Compound, System, Theory, Remark, "Relative energy of the parent bulk polymorph, referenced to bulk monoclinic P21/c [meV per cation]"
a free-standing (011) film of 5 cation layers cut from polar orthorhombic (Pmn21) HfO2, "indexed on a 3.4 × 5.1 × 3.8 Å cell, with 1 × (OH⁻ added on the positive face and H⁺ added on the negative face) per 43 Å² cell, faces named by its polarization as cut", r2SCAN on r2SCAN+rVV10 geometries, not checked against measurements, 125.0